DFT results

GGA-PBEsol predicts that a lone iridium adatom at an A step on Ir(111) whose edge has ruthenium in every second site (remark: the added element's arrangement is assumed) has an energy at the step's foot relative to the terrace of -1.607 eV.
ωB97M-V//ωB97X-D3(BJ) predicts that the gas-phase ion-pair formation e⁻ + Ta(allyl)Cl4 → Ta(allyl)Cl3⁺ + Cl⁻ + e⁻ (remark: not checked against measurements) has a thermochemical threshold energy at 0 K of 6.75 eV.
binary-encounter-Bethe (BEB) theory on Hartree-Fock orbitals with an ωB97M-V threshold predicts that gaseous LuMe3 (name: trimethyllutetium) (remark: not checked against measurements; Hartree-Fock's electronic state may differ from DFT's) has an electron-impact ionization rate coefficient (Maxwellian electrons, kT = 2 eV) of 6.5e-16 m³/s, an electron-impact ionization rate coefficient (Maxwellian electrons, kT = 3 eV) of 4.3e-15 m³/s, an electron-impact ionization rate coefficient (Maxwellian electrons, kT = 5 eV) of 2.4e-14 m³/s and an electron-impact ionization rate coefficient (Maxwellian electrons, kT = 10 eV) of 1.1e-13 m³/s.
r2SCAN+rVV10 gives the reaction OH* + BuSH → SBu* + H2O (BuSH = butanethiol) on amorphous HfO2 film surface with an areal OH density of 6.7/nm² (simulation cell cross-section 1.19 nm²) (remark: one patch of a glass that a learned potential made) a H-O distance at the transition state (a bond that the reaction forms) of 1.18 Å, a Hf-S distance at the transition state (a bond that the reaction forms) of 2.76 Å, a S-H distance at the transition state (a bond that the reaction breaks) of 1.68 Å and a lower bound on the transition state's imaginary frequency of 177 cm-1.
ωB97M-V//ωB97X-D3(BJ) gives the protonolysis reaction SiH2I2(g) + HCl(g) → SiHClI2(g) + H2(g) a Eckart tunneling factor at the highest transition state (100 °C) of 1.8, a Eckart tunneling factor at the highest transition state (200 °C) of 1.4, a Eckart tunneling factor at the highest transition state (300 °C) of 1.3 and a Eckart tunneling factor at the highest transition state (400 °C) of 1.2.
rev-vdW-DF2 gives the reaction CHC* → CH* + C* on Ru(0001) precovered with 3.9 CN per nm² (cell cross-section 1.02 nm^2) (remark: this method missed its lab check on clean surfaces' barriers) an activation barrier from the adsorbed reactant of 1.06 eV, a reverse activation barrier from the separately adsorbed products of 1.17 eV and an energy of the transition state less that on the clean surface, both relative to the gas of 0.58 eV.
HSE06 ΔSCF gives an O atom (bonded to 3 Hf at 2.04 to 2.16 Å; 6.0 Å into the amorphous HfO2 from the interface) in a stack of amorphous HfO2 film on amorphous In3GaZn2O8 (remark: atoms' shifts narrowly missed their lab check; one small model of the interface; includes this model's interface dipole) a core-level O 1s binding-energy shift (relative to the mean line inside the amorphous In3GaZn2O8) of -0.53 eV.
HSE gives a Si atom (bonded to 1 H at 1.47 Å and 3 Si at 2.36 to 2.44 Å; 1.0 Å into the Si from the interface) in a stack of Si(001)–Si2N2O interface (remark: one small model of the interface) an intrinsic-atomic-orbital (IAO) charge of Si (ground state) of 0.11 e.
PBEsol ΔSCF on r2SCAN+rVV10 geometries gives a C atom (in C4F6; bonded to 2 F and C, and to Ge of the surface) of reacted hexafluorobutadiene (inserted into a surface Ge-Si bond) on Si0.5Ge0.5(100)-(2×1) with the dangling bond of every dimer atom saturated by one H (areal coverage of 0.82 per square nanometer) (remark: its lab check passed, but had no case like this; one random arrangement of the alloy; other products may be lower) a core-level C 1s binding energy (from the vacuum level of the adsorbate-free surface, calibrated to one measured line) of 293.41 eV.
RPBE//rev-vdW-DF2 gives RhCl(CO)2 adsorbed on Rh(111) precovered with 6.0 O per nm² (1.01 nm² cell) (remark: the same calculation in rev-vdW-DF2 missed its lab check on clean surfaces) an adsorption energy (negative if bound) of -1.03 eV and a change in adsorption energy from the clean surface (positive if weaker) of 0.89 eV.
optB88-vdW//r2SCAN+rVV10 predicts that an inhibitor layer of CF3COOH (bound by CF3COOH → C2OF3* + O* + ½ H2) on bare tungsten(110) (simulation cell cross-section 1.48 nm²) (remark: r2SCAN+rVV10 missed its lab check on layers' densities and losses; the first product reacted further) has a reaction energy per added molecule (from 0 to 0.7 per nm²) of -4.12 eV, a reaction energy per added molecule (from 0.7 to 1.3 per nm²) of -4.25 eV, a reaction energy per added molecule (from 1.3 to 2 per nm²) of -4.06 eV, a reaction energy per added molecule (from 2 to 2.7 per nm²) of -3.39 eV, a reaction energy per added molecule (from 2.7 to 3.4 per nm²) of -3.30 eV and a reaction energy per added molecule (from 3.4 to 4 per nm²) of -2.03 eV.
ωB97M-V/SMD//B3LYP-D4 with 12 explicit outer waters predicts that the formation of [TaO(C2HO4)(C2O4)(H2O)2] and H2O from [Ta(C2O4)(OH)3(H2O)] and C2H2O4 in aqueous solution (ligand, in any protonation state: oxalate) (remark: not checked against measurements, and ωB97M-V/SMD's mean absolute error on binding constants is 1.8 log units) has a log10 of the equilibrium constant at 25 °C of 4.3 and a standard Gibbs energy of reaction at 25 °C of -24.5 kJ/mol.
rev-vdW-DF2 predicts that the band of the S-H stretch of SH2 bonded to Zn (the 6th highest in wavenumber of 6 such; one mode per cell) on zinc-blende ZnS(110), with one H2S for each top Zn, a third of them split into SH and H (1.2 nm² cell) has a harmonic wavenumber of 2020 cm-1.
LAK with a full core hole on r2SCAN geometries predicts that an O atom (neighbours Ga at 1.96 Å (which has 5 O), Ga at 2.10 Å (5 O), In at 2.22 Å (6 O)) in amorphous 4:2:3 indium-gallium-zinc oxide (pristine, quenched model 1, 1 eV broadening, energies calibrated against the measured ZnO peak) (remark: not checked against measurements; a learned potential made the glass) has a peak cross-section of the O K-edge absorption (1st of 2 peaks) of 1.28 Mb and a peak cross-section of the O K-edge absorption (2nd of 2 peaks) of 0.83 Mb.
r2SCAN molecular dynamics predicts that the recoil ejection of SiF from the surface of Cl-terminated Si(100)-(2×1) (initially one Cl per dimer atom) with 6.8 Cl atoms per nm² replaced by F (SiF with 3 Si-Si bonds to the surface given 8.553 eV of translational energy straight out along the normal, its Si starting 1.51 Å under the highest atom, single run in a 1.18 nm² cell at 0 K) has a kinetic energy of the SiF along the normal (at 101.88 fs) of 1.19 eV and a kinetic energy of the SiF along the normal (at 124.66 fs) of 0.96 eV.
r2SCAN+rVV10 predicts that butanal adsorbed on Mo(110), with half a layer of O in threefold hollows (2×1) (coverage 0.89 per nm², intact) has a deformation energy of the surface of 0.22 eV, a deformation energy of the adsorbate of 2.07 eV, an interaction energy of the deformed adsorbate and surface of -3.98 eV and a nonlocal dispersion term of the adsorption energy of -0.50 eV.